bare Ir(111), surface Ir atom (bonded to 9 Ir, and to C and Mg of the adsorbate; 0.1 Å above the adsorbate-free surface's top heavy atom) beside intact adsorbed MgCp2, coverage 0.98 per nm² by r2SCAN ΔSCF on r2SCAN+rVV10 geometries (remark: its lab check passed, but had no case like this; partly dissociated, with a bond stretched by over 18%) -> E_B(Ir 4f7/2) (E_F = 0, calibrated to one experimental line) 60.53 eV, binding energy offset of the iridium 4f7/2 photoemission peak from the substrate's own peak -0.28 eV, Ir 4f7/2 initial-state shift vs. the substrate line -0.38 eV, relaxation contribution to the Ir 4f7/2 chemical shift with respect to the substrate peak 0.10 eV